First-principles data

[r2SCAN+rVV10] clean GaSb(110) surface, etch step *SbH2 + *SbH → *Sb + SbH3(g) (SbH3 forming from SbH2 and a neighbouring SbH; once the site has reacted with 3 HCl), 1.58 nm² supercell (remark: the path doesn't form the gaseous product): Sb-H distance at the transition state (a bond that the reaction forms) = 1.88 Å, scissile Sb–H bond length in the transition structure = 2.42 Å, Sb···Ga distance in the TS, shorter of the two bonds that break = 2.64 Å, transition-state Sb-Ga bond length, longer of the two bonds broken = 2.75 Å, lower bound on the wavenumber of the unstable (imaginary) mode at the TS = 363 cm^-1
[rev-vdW-DF2] Al(N(CH3)2)Cp adsorbed on Al/Ru-terminated RuAl(110) (remark: an adsorbate's ring lies on the surface, and has nearly left its metal; some starts fell apart, so it may be short-lived): closest Al(ads)–Ru(surf) contact = 2.46 Å, minimum Al(ads)-Al(surf) bond distance = 2.59 Å, closest N(ads)–Ru(surf) contact = 2.31 Å, closest C(ads)–Ru(surf) contact = 2.23 Å, intramolecular Al–N bond length of the adsorbed species = 1.90 Å, intramolecular C–N bond length of the adsorbed species = 1.47 Å
[r2SCAN meta-GGA] tetragonal P42/nmc ZrO2 co-doped with Al on 6.25% of cation sites and Cl on 3.12% of anion sites, fully relaxed, single Zr30Al2O62Cl2 SQS (remark: the same calculation in r2SCAN+rVV10 missed its lab check): εr^S (static, mean) = 60.3, smallest principal static relative permittivity, strain-clamped = 18.2, intermediate principal value of the clamped static dielectric tensor = 77.7, largest principal static dielectric constant at fixed strain = 84.9
[DD-PBE0 on HSE06 geometries] 4H-SiC, Si on the C site paired with C on the Si site (SiC–CSi), 4H polytype, charge +1, spin 1/2, on the hexagonal site of C and the quasi-cubic site of Si, about Cs symmetry, nucleus: C with 4 Si at 1.87 to 1.91 Å, 3.11 Å from the atom with the most spin, mean of 2 alike: ¹³C Fermi contact term a = 16.1 MHz, dipolar ¹³C hyperfine coupling constant T (A∥ = a_iso + 2T) = 12.2 MHz, ∫(ρ↑ − ρ↓) dV over the atom's Voronoi cell = 0.111 electrons